the (10-11) hexagonal Mn-Sn compound MnSn surface (P6/mmm) (4.2 Å film) was studied in DFT-r2SCAN, where its surface energy equals 1.03 J/m2. Within optPBE-vdW, a neutral Al-on-W antisite defect (14-fold site) in tetragonal Nb-W-Al compound Nb$_5$W$_4$Al (P4/mmm) (40-atom cell) is found to have a density of states within about 0.4 eV of the Fermi level of 0.682 states/eV per atom. Within SevenNet-0 (machine-learned potential), tetragonal Ca-Y compound Ca$_8$Y (I4/mmm) is found to have a volume of 40.6 Å³/atom. Within DFT-r2SCAN, Sr-site Ca (site 1 of 2) in hexagonal strontium gold phosphide SrAuP (P-6m2) (1 in 12) is found to have a lattice constant a of 4.326 Å, a lattice constant c of 12.75 Å, a mean distance from the doped site to its 12 nearest neighbours of 3.252 Å and a change in volume per atom of -0.780 %. weissbergite (TlSbS2) (P-1) was studied in BLYP, where its computed widest gap near the Fermi level equals 1.137 eV and its computed gap between filled and empty levels equals 1.137 eV. Experimentally, it has a band gap of 1.56 eV (300 K, indirect, reflectivity). Within rev-vdW-DF2, the (001) tetragonal scandium zirconium germanide ScZrGe surface (P4/nmm) (7.5 Å film) is found to have a work function of 3.29 eV. the (010) monoclinic ordered Sr$_{0.5}$Ca$_{0.5}$O$_2$ surface (C2/m) (7.1 Å film) was studied in vdW-DF3-opt1, where its electron affinity equals 1.76 eV. Within DFT-r2SCAN, neutral N at an interstitial site in monoclinic Sr-Ir-Zn compound SrIr$_4$Zn$_8$ (C2/m) (26-atom cell) is found to have a largest shift of a host atom of 0.185 Å. Within DFT-PBEsol, tetragonal ordered Sn$_{0.75}$Si$_{0.25}$O$_2$ (P-4m2) is found to have an energy of formation of -1.63 eV/atom. Within DFT-PBEsol, the (001) cubic rhodium bismuth selenide RhBiSe surface (P2$_1$3) (12.6 Å film) is found to have a surface energy of 0.93 J/m2. Within r²SCAN+rVV10, the (100) tetragonal Sc$_2$Mn$_2$CSi$_2$ surface (I4/mmm) (5.7 Å film) (remark: doubtful: it includes the strain energy of another functional's geometry) is found to have a surface energy of 1.82 J/m2. Mg-site Sb in rhombohedral lithium calcium magnesium chloride Li$_2$CaMgCl$_6$ (R3) (1 in 4) was studied in DFT-r2SCAN, where its substitution energy equals 5.46 eV. Within DFT-PBEsol, the (11-20) rhombohedral Fe-Co-Ni compound Fe$_3$CoNi$_3$ surface (R3m) (6.2 Å film) is found to have a work function of 4.39 eV. A neutral Ge vacancy in tetragonal GeSi$_2$ (I4$_1$/amd) (30-atom cell, Ge-rich) was studied in r²SCAN+rVV10 (remark: doubtful: it includes the strain energy of another functional's geometry), where its defect formation energy equals 4.02 eV. monoclinic Fe-Al-In compound Fe$_9$Al$_2$In$_{10}$ (C2) was studied in DFT-r2SCAN, where its net moment equals 1.04 μB/atom. Sn-site In in hexagonal Ba-Sr-Ga-Sn compound Ba$_2$Sr$_3$Ga$_5$Sn (P-6m2) (1 in 4) was studied in DFT-HSE06 (remark: doubtful), where its substitution energy equals 1.04 eV. the (100) tetragonal lanthanum nickel tin phosphide LaNi$_2$SnP surface (P4/nmm) (6.4 Å film) was studied in vdW-DF-cx, where its density of states within about 0.2 eV of the Fermi level equals 0.607 states/eV per atom. Within vdW-DF-C09, the (100) surface of TiCoNiZn (I-4m2) (3.8 Å film) is found to have a work function of 3.83 eV. Within DFT-r2SCAN, cubic Sc-Ru-Zn-Ga compound Sc$_3$Ru$_3$ZnGa$_8$ (Pm-3m) (far pair) is found to have a shortest distance between the two Zn atoms of 6.213 Å. the (001) orthorhombic Y-Co-Al compound YCoAl$_2$ surface (Cmcm) (7.0 Å film) was studied in SOGGA, where its work function equals 3.95 eV. Within DFT-HSE06, Ir-site W in L12 TiIr$_3$ (Pm-3m) (16.7% W) is found to have a density of states within about 0.4 eV of the Fermi level of 0.574 states/eV per atom. Within SevenNet-0 (machine-learned potential), Be substituting for Ga in SC16 GaAs (Pa-3) (1 in 32) is found to have a substitution energy of 0.31 eV. A neutral Ag-on-Ga antisite defect in orthorhombic Sr-Ag-Ga-Sn compound SrAg$_2$GaSn (Imm2) (25-atom cell) was studied in DFT-r2SCAN, where its density of states within about 0.4 eV of the Fermi level equals 0.387 states/eV per atom. Within DFT-r2SCAN, a neutral Cd-on-In antisite defect in monoclinic copper cadmium indium selenide CuCd$_2$InSe$_4$ (Cm) (32-atom cell, from the pure elements) is found to have a defect formation energy of 0.33 eV.